uncovered (100) face of copper, surface Cu atom (bonded to 8 Cu, and to N of the adsorbate; 0.2 Å above the adsorbate-free surface's top heavy atom; one of 2 alike) beside the adsorbed product of the step SiMe3(NMe2) → SiMe3* + NMe2*, coverage 0.99 per nm² by RPBE ΔSCF on r²SCAN+rVV10 geometries (remark: its lab check passed, but had no case like this; the product may have lower forms) -> Cu 2p3/2 core-level binding energy relative to EF (calibrated against one experimental peak) 932.39 eV, ΔEB(Cu 2p3/2) relative to the substrate line -0.42 eV